Computed values

We ran HSE06 on r2SCAN geometries on an O atom (bonded to 1 In and 2 Zn; 3.85 Å from the defect) at interstitial H (charge -1; as H on metal; nearest metals Zn at 1.6 Å, Ga at 2.4 Å, Ga at 2.6 Å, Zn at 3.3 Å and Zn at 3.4 Å) in a-InGaZnO4 (cooling rate 270 K/ps) (remark: such values missed their lab check; a learned potential made the glass; usually not the lowest form at this charge; includes a lasting rearrangement of the glass) and found that its oxygen-17 quadrupolar coupling C_Q is 4.69 MHz.